Calculations on O at a vacancy trap on the Si sublattice of MoSi2 (moly disilicide) (I4/mmm, no. 139) (O next to 2 Si and 1 Mo, including the vacancy's formation, O taken from O2 gas, removed Si referred to the pure element) with DFT (r2SCAN) (remark: not checked against measurements; vacancy energies converge slowly with the cell's size in this crystal) yield a solution energy without ZPE correction of 1.46 eV and a ZPE-corrected solution energy of 1.48 eV.
Calculations on a shorted metal-ferroelectric-metal structure of Pca2_1 HfO2(001) with N-terminated ZrN(111) as top and bottom electrodes (8 cation planes thick, rock-salt ZrN strained to fit the film, abrupt single-domain model, polarization counted from cubic fluorite) with RPBE on r2SCAN+rVV10 geometries (remark: the same calculation in HSE06 missed its lab check; the electrode is strained by up to 6.9%; an electrode reconstructed) yield a Φ_p (P pointing toward the interface) of 0.85 eV.
Calculations on an ordered monolayer of the carboxylic acid C7H5F9O2 (R-COOH → RCOO* + H*, R = 1H,1H,2H,2H-perfluorohexyl, H* on a surface anion) on clean TiO2 anatase (101) with r2SCAN+rVV10 on rev-vdW-DF2 geometries (remark: this kind of calculation missed its lab check) yield a grafting density σ with minimum energy per molecule (σ = 2.07, 2.58 or 3.45) of 2.58 molecules/nm².
With HSE06 on r2SCAN geometries, we obtain for a primary knock-on carbon atom in SiC (carborundum) (P63mc, no. 186) (4H polytype, on one of the polytype's inequivalent sites, bonded to 4 Si, 192-atom cell at 0 K, kicked along [-1 0.52 0.48 0.73], 45° from pointing at a bonded neighbour, on a line that passes 0.9 Å from the Si atom 4.3 Å ahead, one trajectory after a recoil of 27.1 eV) (remark: not checked against measurements; run without spin, though a magnetic state lies lower) a stored defect energy after relaxation of 11.74 eV.
With optB86b-vdW on r2SCAN geometries, we obtain for Fe diffusion via vacancies in TiC (titanium(IV) carbide) (Fm-3m, no. 225) (on C's site, paired with a vacancy of C) (remark: the same calculation in r2SCAN missed its lab check; a lower path may be missing) an E_a for diffusion at constant c_v of 1.89 eV.
With DFT (r2SCAN), we obtain for Cd diffusion via vacancies in MoP (molybdenum monophosphide) (P-6m2, no. 187) (on P's site, paired with a vacancy of P) a cadmium Bader net charge in the minimum-energy state of -0.13 e, a magnetic moment of the cadmium atom in the minimum-energy configuration of 0 μ_B, a relaxation volume Ω_rel of the lowest-energy state of 2.9 Å3, a minimum Cd-Mo distance in the ground state of 2.62 Å and a minimum Cd-P distance in the ground state of 3.11 Å.
With PBEsol ΔSCF on r2SCAN+rVV10 geometries, we obtain for an F atom (bonded to Mo; F-Mo 1.83 Å) of intact adsorbed MoF6 on HfO2(001) (monoclinic, fluorinated, bridging F: 7.6 nm⁻²) (coverage 0.95 per nm²) (remark: its lab check passed, but had no case like this; one of several forms of this termination; the surface is metastable, as it has a lower form; partly dissociated, with a bond stretched by over 18%; at best metastable, as a reacted form is lower; less sure, as electrons probably drifted into a level that the hole pulls down) a F 1s BE (vs. E_vac of the adsorbate-free surface, one-point calibration to experiment) of 691.01 eV.
With hybrid DFT (HSE06), we obtain for interstitial H near the interface of Al2O3 on In-terminated InAs(001) (4.5 Å into the amorphous Al2O3 from interface 2, the lower cation-terminated (001) face of InAs against Al2O3, bonded to 1 O at charge +1, bonded to 2 Al at charge -1) (remark: one site in one model) a total spin magnetic moment (q = +1) of 0.00 μ_B, a d_min of the H atom (bond to O, q = +1) of 0.959 Å and an IAO-based partial atomic charge on H at total charge +1 of 0.39 e.